Computed values

formula, symmetry, method, result
LiGeCl3, "R3m, #160", r2SCAN+rVV10, average volume per atom 25.2 Å3/atom
NaTlBaCl6, P312, HSE06, calculated minimum vertical gap between the valence and conduction bands 3.80 eV; calculated Eg^SOC 3.72 eV; calculated lowest direct bandgap including spin-orbit interaction 3.78 eV
C32H26CoF6N4O6, "P-1, #2", r2SCAN+rVV10, minimum cobalt–oxygen bond distance d_min 2.11 Å
GaNbO4, I-4, r2SCAN+rVV10, rigidity modulus 7.3 GPa; Young modulus 15.7 GPa; Poisson's ratio σ 0.07; ρ 2.68 g/cm³; hydrostatic bulk modulus 5.0 GPa; Ranganathan–Ostoja-Starzewski anisotropy index 5.4
V-Ni-Rh compound V2NiRh5, "I4/mmm, #139", r²SCAN, Curie temp. 122 K; MFA critical temperature Tc 152 K; θCW 152 K; magnon bandwidth W 170 meV
Ir4Zn2GaGe (iridium zinc gallium germanide), "P4/mmm, #123", r²SCAN, K0 247 GPa
Sn2GeSe3, P3m1, r2SCAN + spin-orbit coupling, VB spin splitting 110 meV; conduction-band spin splitting 120 meV
SrCrSeO6, C2, r²SCAN, 3d orbital population per Cr atom (occupied states) 3.9; normalized first moment of the occupied Cr 3d projected density of states about the VBM -2.88 eV; 4p orbital population per Se atom (occupied states) 1.4; normalized first moment of the occupied Se 4p projected density of states about the VBM -7.04 eV; 2p orbital population per O atom (occupied states) 4.9; normalized first moment of the occupied O 2p projected density of states about the VBM -3.34 eV
Tl2CdI2Cl2, I4/mmm, r2SCAN+rVV10, electron band mass 0.34 m0
Ti-Co-Pt compound Ti2Co2Pt, "Cmcm, #63", r²SCAN, ΔEf -0.51 eV atom⁻¹
Sr-Rh-Al compound SrRhAl6, "P4/mmm, #123", r²SCAN, bare intraband plasma frequency ħω_p 5.15 eV; lowest bare plasma energy over all polarisations 3.95 eV; lowest-energy plasmon 14.52 eV; plasmonic FOM (−Re ε/Im ε) at 633 nm 0.16; solar absorptance αs (opaque) 38 %; visible light transmittance of a 10 nm film 29 %
TlAuCl2, R-3m, r2SCAN+rVV10 shifted to the HSE06 gap, ordinary index no at 589 nm (E ⊥ c) 2.01; refractive index n in the crystallographic c direction at λ = 589 nm 2.29
Mg2NiGe (magnesium nickel germanide), "P63/mmc, #194", r²SCAN, imaginary dielectric function ε2 (interband only) at 3 eV 20; imaginary dielectric function ε2 (interband only) at 5 eV 7.3
C14H10F4I2N6, "P21/c, #14", r2SCAN+rVV10, 5p orbital population per I atom (occupied states) 4.8; normalized first moment of the occupied I 5p projected density of states about the VBM -1.98 eV; 2p orbital population per F atom (occupied states) 5.2; normalized first moment of the occupied F 2p projected density of states about the VBM -6.63 eV
Ba-Sr-Ca-Ag compound Ba2SrCaAg, "P4/mmm, #123", r²SCAN, L* value 81; CIE a* 3; b* 10; chroma in the CIE L*a*b* colour space 11
GaTiV2O6 (gallium titanium vanadium oxide), "R3, #146", r2SCAN+U, average volume per atom 10.2 Å3/atom
Sr6Sn2NS, "Fm-3m, #225", r2SCAN+rVV10, rigidity modulus 27.3 GPa; Young modulus 67.3 GPa; Poisson's ratio σ 0.23; ρ 4.26 g/cm³; hydrostatic bulk modulus 42.0 GPa; Ranganathan–Ostoja-Starzewski anisotropy index 0.10
Zr5Ni2Ir, I4/mcm, r²SCAN, ΔEf -0.48 eV atom⁻¹
Mg-Ni-Ga compound MgNiGa6, "R-3m, #166", r²SCAN, L* value 87; CIE a* -4; b* 0.00; chroma in the CIE L*a*b* colour space 4
V2O3F3, "P1, #1", r2SCAN+U, K0 29 GPa
Hf-Nb-Al compound HfNb2Al, "P21/m, #11", r²SCAN, calculated Eg^SOC 0.00 eV
Cs2AgBr2F2, "Cmce, #64", r2SCAN+rVV10 shifted to the HSE06 gap, calculated energy difference ΔE (absorption onset minus band gap) 0.12 eV; photon energy hν at the 10 per micron onset of direct absorption 2.92 eV; direct absorption coefficient at 589 nm 1.2 per μm; ideal PCE at 0.5 μm absorber thickness (direct transitions only) 11.0 %
Sr-Pt-Zn compound Sr4Pt3Zn, "Pmm2, #25", r²SCAN, Re(ε) at 633 nm 2.4; absorptive part ε2 of the complex permittivity for 633 nm light 14
K2NiWO2(PO4)2, "P41212, #92", r2SCAN+U, single-crystal elastic constant C11 130 GPa; single-crystal elastic constant C12 56.8 GPa; single-crystal elastic constant C13 50.9 GPa; single-crystal elastic constant C33 152 GPa; single-crystal elastic constant C44 50.9 GPa; single-crystal elastic constant C66 53.5 GPa
EuY2F8 (europium yttrium fluoride), "Cm, #8", r²SCAN, mean Bader atomic volume of europium 18.1 Å3; mean Bader atomic volume of yttrium 11.6 Å3; mean Bader atomic volume of fluorine 13.1 Å3
LaY3V4O16 (lanthanum yttrium vanadium oxide), "C222, #21", r2SCAN shifted to the HSE06 gap, RI (long-wavelength limit) 2.02; electronic part of the relative permittivity (εel) 4.09; refractive index at 589 nm 2.07; static electronic birefringence 0.166; birefringence value (Δn) at λ = 589 nm 0.180; Abbe number Vd 28
Ag2CdSiTeS3, Cm, r2SCAN + spin-orbit coupling, VB spin splitting 12 meV; conduction-band spin splitting 4 meV; k-linear conduction-band spin-splitting coefficient 0.29 eV Å
Ru-Pt compound Ru5Pt4, "I4/mmm, #139", r²SCAN, free-carrier plasma frequency 5.01 eV; rms electron group velocity at EF 4.07 ×10⁵ m/s; ρ·λ 8.81 ×10⁻¹⁶ Ω m²; lowest Drude plasma frequency 4.87 eV; maximum plasma energy ħω_p 5.26 eV; electrical resistivity times electron mean free path (ρ·λ) for transport along the best axis 7.80 ×10⁻¹⁶ Ω m²
La3Fe2Cr2CmO12, Pmm2, HSE06, calculated minimum vertical gap between the valence and conduction bands 3.59 eV; calculated Eg^SOC 3.53 eV
Li3NbO4 (lithium orthoniobate), "C2/m, #12", r²SCAN, single-crystal elastic constant C44 84.5 GPa; single-crystal elastic constant C55 68.4 GPa; single-crystal elastic constant C66 19.4 GPa; single-crystal elastic constant C15 26.5 GPa; single-crystal elastic constant C25 22.5 GPa; single-crystal elastic constant C35 5.5 GPa
Ba-Ag-Au-Bi compound BaAgAuBi2, "P21/m, #11", r2SCAN+rVV10, ΔEf -0.50 eV atom⁻¹
Nb2IrTe6, C2/m, r2SCAN+rVV10, Vzz at the Nb nucleus 6.07 ×10²¹ V/m²; Nb quadrupolar asymmetry parameter ηQ 0.61; Nb NQCC (absolute value) 47.0 MHz; Nb NQR frequency ν_NQR (highest line) 7.58 MHz